Calculated properties

At the DFT-PBEsol level, the (11-20) surface of CsClF6 (R-3m) (14.3 Å film) shows an electron affinity of 4.82 eV. According to DFT-r2SCAN, a Pt<sub>Hf</sub><sup>0</sup> center (4-fold site) in Pt<sub>3</sub>Hf<sub>5</sub> (I4/mcm, tetragonal) (simulation box of 32 atoms) has a mean outward shift of the defect site's first shell of neighbours of 0.023 Å and a largest shift of a host atom of 0.158 Å. According to DFT-PBEsol, an In<sub>Au</sub> center in AuBe<sub>12</sub> (I4/mmm, tetragonal) (on 1 of 4 sublattice sites) has a density of states within about 0.4 eV of the Fermi level of 0.252 states/eV per atom. At the DFT-PBEsol level, Cu<sub>3</sub>Ta<sub>4</sub> (P6/mmm, hexagonal) shows a volume of 14.9 Å³ per atom. According to BEEF-vdW, a Mg<sub>Zn</sub> center in ZnCo<sub>3</sub>C (R-3m, rhombohedral) (on 1 of 7 sublattice sites) has a density of states within about 0.4 eV of the Fermi level of 0.935 states/eV per atom, a spin polarisation near the Fermi level of -30.08 %, a net spin moment of the cell of 7.753 μB and a largest spin moment on one atom of 0.431 μB. At the DFT-HSE06 level, Lu substituting for Ca (12-fold site) in Ca3Au2Zn2Sb4 (P-3m1) (1 in 9) (remark: doubtful: it includes the strain energy of another functional's geometry) shows a substitution energy of 1.09 eV. According to TM, a Pt<sub>Ir</sub> center (next to 6 Ir, 4 Mg and 4 Zr) in Ir<sub>3</sub>Zr<sub>2</sub>Mg (P4/mmm, tetragonal) (on 1 of 12 sublattice sites) (remark: doubtful: it includes the strain energy of another functional's geometry) has a substitution energy of -0.27 eV. At the rev-vdW-DF2 level, a film with its surfaces parallel to the (100) planes of MoW (~8 Å thick, outermost Mo replaced by Nb) shows a work function of 4.26 eV. According to DFT-r2SCAN, Ag substituting for Pd (site 1 of 3) in Ca2Pd4ZnGe3 (P-4m2) (1 in 16) has a substitution energy of 1.19 eV. At the optPBE-vdW level, a Co<sub>Pt</sub><sup>0</sup> center (site 2 of 5) in Pt<sub>14</sub>CoMo (P4/mmm, tetragonal) (relative to the pure elements, supercell of 32 atoms) (remark: doubtful: it includes the strain energy of another functional's geometry) shows a formation energy of 0.08 eV. At the PET-OMat-S (machine-learned potential) level, Zn<sub>2</sub>Rh<sub>2</sub>Ba (I4/mmm, tetragonal) (remark: doubtful: the cell is unstable against strain in DFT) shows an elastic constant C44 of 2.81 GPa and a Poisson's ratio (Hill average) of 0.363. At the SG4 level, a neutral In vacancy in AgCu3In (P-1) (30-atom cell) shows a density of states within about 0.4 eV of the Fermi level of 0.326 states/eV per atom. According to DFT-HSE06, SnMn<sub>2</sub>Sr<sub>2</sub>O<sub>8</sub> (C2/m, monoclinic) has a formation energy of -2.13 eV per atom. According to N12, the (010) Ga<sub>2</sub>Zn<sub>3</sub>Mg<sub>3</sub> surface (Cmcm, orthorhombic) (thickness t = 10.2 Å) has a work function of 3.46 eV. At the DFT-PBEsol level, MgSi<sub>2</sub>O<sub>5</sub> (Cmcm, orthorhombic) shows a bulk modulus of 173 GPa. According to PET-OMat-S (machine-learned potential), GaInV<sub>4</sub>C<sub>2</sub> (P-6m2, hexagonal) has a bulk modulus of 152 GPa.